| Crystal | Space group | Case | Method | Remark | Result | experiment |
|---|---|---|---|---|---|---|
| cooperite (PtS) | - | - | G0W0 with spin-orbit coupling | - | calculated band gap 1.34 eV | optical gap = 0.8 eV (tetragonal, B17, polycrystal) |
| MgHg4Te5 | I-4 | - | r²SCAN+rVV10 | - | shear modulus 13 GPa; tensile modulus 36 GPa | - |
| NbSe4 | P4/mcc | (110) surface | r2SCAN meta-GGA | on (110), next to Se | energy barrier for dissociating gaseous H2 on the surface (r²SCAN) 0.895 eV; r2SCAN energy of H2 fragments coadsorbed on neighboring sites 0.25 eV; r2SCAN transition-state energy for H2 dissociation 0.89 eV | - |
| Ho2HgO4 | C2/m | neutral vacant oxygen site (Va_O) | r2SCAN meta-GGA | 4f moments left out | M_tot(with vacancy) − M_tot(pristine) 0.00 μB | - |